DFT results

We ran HSE06 on the Ce_Y defect in YAl3N4 [Cm] (atomically ordered alloy) and found that its d_min(Ce–N), q = +1 is 2.09 Å, its Δr(Ce) from the lattice site, q = +1 is 0.02 Å, its d_min(Ce–N), q = 0 is 2.17 Å and its Δr(Ce) from the lattice site, q = 0 is 0.03 Å.